Calculated properties

Within PET-MAD-S 1.6 (machine-learned potential), orthorhombic cobalt monoboride [Pnma, No. 62] (+1.5% shear strain between [100] and [010]) is found to have an energy relative to the unstrained structure of 0.948 meV atom⁻¹ and a σ_shear of 2.729 GPa. Within PET-OMAD-S (machine-learned potential), TiVGe2 [Pmm2] (+3% biaxial strain in the (100) plane, other dimensions held) is found to have an energy relative to the unstrained structure of 25.97 meV atom⁻¹ and an average in-plane stress (tensile positive) of 8.984 GPa. LiNbO3-type ZnSnO3 [R3c] (+0.75% biaxial strain in the (11-20) plane) was studied in BEEF-vdW, where its energy relative to the unstrained structure equals 0.934 meV atom⁻¹ and its average in-plane stress (tensile positive) equals 1.914 GPa. Within GFN1-xTB (tight binding), tetragonal Cd1 Pb3 Se4 [P4/mmm, No. 123] (-2% biaxial strain in the (100) plane) is found to have an energy relative to the unstrained structure of 7.099 meV atom⁻¹ and an average in-plane stress (tensile positive) of -2.193 GPa.